{"formula": "uncharged 180° domain wall in SnS-type GeTe monolayer", "case": "wall initially centred on an upper-metal row, two walls per 6-cell supercell", "xc": "r2SCAN+rVV10", "remark": "not checked against measurements; the wall may be at a saddle, and functionals differ widely", "wall energy (negative if stripes are preferred) [meV/Å]": 75.53, "peak polar displacement between the walls as a share of the uniform layer's": 0.71}